First-principles data

formula & case & functional & remark & activation barrier relative to the adsorbed state [eV] & transition-state energy relative to the separated reactants [eV] \\
\hline
α-cristobalite SiO2(101) with 4.9 single silanols per nm² & reaction Ru(PhEt)(Et-chd) → Ru(PhEt)* + Et-chd (with further changes of bonds; Ru(PhEt)(Et-chd) = (1-ethyl-1,4-cyclohexadiene)(ethylbenzene)ruthenium), 1.63 nm² cell & HSE06-D3(BJ)//r²SCAN+rVV10 & r2SCAN+rVV10 missed its lab check on barriers; a lower path may exist; other bonds change too; the saddle covers only part of the step; the saddle may be that of another motion & 2.04 & 0.97 \\